Compound	Space group	Functional	Result
In3MnNa3O8	R-3m, no. 166	r²SCAN+U	in-plane (ab) hole effective mass 2.6 m₀
F6GaKZn	Imma, no. 74	DFT-r2SCAN	a-axis hole mass mh,a 1.1 m₀; mh* along c 5.0 m₀; hole mass along the b-axis 6.5 m₀
K5PtO2Te	P4/mmm	r²SCAN+rVV10	in-plane (ab) hole effective mass 8.2 m₀
C12H4Br4O2	P21/c, no. 14	r²SCAN+rVV10	a-axis hole mass mh,a 1.7 m₀; hole mass along the b-axis 2.3 m₀; mh* (⊥ ab plane) 14 m₀
S3Sn4Te	Pm, no. 6	r²SCAN+rVV10	hole mass along the b-axis 0.22 m₀; hole mass 2° off the a-axis 0.56 m₀; hole effective mass at 2 degrees from the direction perpendicular to the ab plane 11 m₀
C7H8CdN4O5S	P21, no. 4	r²SCAN+rVV10	hole mass along the b-axis 6.8 m₀; effective mass of holes at 3° to the bc-plane normal 20 m₀; effective hole mass along a direction tilted 3° from the c axis 37 m₀
Pb2S4U	Pbam, no. 55	r²SCAN+rVV10	mh* along c 3.2 m₀; a-axis hole mass mh,a 14 m₀; hole mass along the b-axis 23 m₀
AcHS	P63/mmc, no. 194	DFT-r2SCAN	in-plane (ab) hole effective mass 2.2 m₀; mh* along c 1.1 m₀
Ag3CuS2	P1	DFT-r2SCAN	hole mass 12° off [1−10] 0.32 m₀; effective hole mass along a direction tilted 15° from the c axis 1.2 m₀; hole mass 25° off [110] 1.6 m₀
O5SiW	C2/c, no. 15	DFT-r2SCAN	effective mass of holes at 4° to the bc-plane normal 2.1 m₀; effective hole mass along a direction tilted 4° from the c axis 3.5 m₀; hole mass along the b-axis 4.1 m₀
Na2CaHf3O8	R3m	DFT-r2SCAN	in-plane (ab) hole effective mass 5.1 m₀
C11H15CuN3O5	P-1	r²SCAN+rVV10	hole mass 3° off [110] 12 m₀
CaMg2F6	C2/m	DFT-r2SCAN	effective mass of holes at 14° to the bc-plane normal 8.3 m₀; hole mass along the b-axis 16 m₀; effective hole mass along a direction tilted 14° from the c axis 23 m₀
C18H14N2O3S	P-1, no. 2	r²SCAN+rVV10	hole mass 2° off [1−10] 5.4 m₀; hole mass 3° off [110] 36 m₀
BrNNd2O	P3m1, no. 156	DFT-r2SCAN	in-plane (ab) hole effective mass 2.7 m₀; mh* along c 8.7 m₀
C23H13Cl2NO	P-1, no. 2	r²SCAN+rVV10	hole effective mass mh* at 12° from [010] 6.8 m₀; hole mass 15° off [101] 21 m₀
Ca3SeS2	Immm	DFT-r2SCAN	a-axis hole mass mh,a 0.48 m₀; mh* along c 0.93 m₀; hole mass along the b-axis 1.2 m₀
Rb2Ga4O7	P-31m	DFT-r2SCAN	in-plane (ab) hole effective mass 4.7 m₀; mh* along c 1.5 m₀
CuNaO	I4/mmm, no. 139	DFT-r2SCAN	in-plane (ab) hole effective mass 7.0 m₀; mh* along c 5.7 m₀
Fr3LaNb2O8	P-3m1, no. 164	DFT-r2SCAN	in-plane (ab) hole effective mass 7.5 m₀; mh* along c 4.2 m₀
wurtzite-stannite Cu2MgS4Si	-	DFT-r2SCAN	a-axis hole mass mh,a 0.62 m₀; mh* along c 2.4 m₀; hole mass along the b-axis 4.0 m₀
AgF11NaZr2	P-1, no. 2	DFT-r2SCAN	[110] hole mass 5.8 m₀
KBS2O8	P4/ncc	DFT-r2SCAN	in-plane (ab) hole effective mass 7.0 m₀; mh* along c 32 m₀
Rb2Y2Te3Se	P3m1	r²SCAN+rVV10	in-plane (ab) hole effective mass 0.41 m₀
KBaI3	Cmcm	r²SCAN+rVV10	mh* along c 1.3 m₀; a-axis hole mass mh,a 3.3 m₀; hole mass along the b-axis 3.3 m₀
O12Pu4Rb	C2/m, no. 12	DFT-r2SCAN	effective hole mass along a direction tilted 13° from the c axis 2.3 m₀; hole mass along the b-axis 4.4 m₀; effective mass of holes at 13° to the bc-plane normal 7.6 m₀
BaCl8MnNa2	P2/m, no. 10	r²SCAN+U+rVV10	[101] hole mass 0.95 m₀; hole mass 10° off [10−1] 28 m₀; hole mass along the b-axis 41 m₀
C16H12F3NO2	P-1, no. 2	r²SCAN+rVV10	hole effective mass mh* at 11° from [010] 4.0 m₀; effective mass of holes at 23° to the bc-plane normal 8.5 m₀; hole mass 16° off [1−11] 18 m₀
Nb2PRbSe10	Pc, no. 7	r²SCAN+rVV10	hole mass 3° off the a-axis 1.4 m₀; hole effective mass at 3 degrees from the direction perpendicular to the ab plane 2.4 m₀; hole mass along the b-axis 22 m₀
Li5BS4	Pmmn	DFT-r2SCAN	a-axis hole mass mh,a 0.63 m₀; hole mass along the b-axis 5.3 m₀; mh* along c 6.1 m₀
C14H22N8O12	P-1, no. 2	r²SCAN+rVV10	hole mass 11° off [110] 22 m₀
Tl3Ba2USe6	C2/m	r²SCAN+rVV10	hole effective mass at 8 degrees from the direction perpendicular to the ab plane 2.6 m₀; hole mass 8° off the a-axis 5.0 m₀; hole mass along the b-axis 7.4 m₀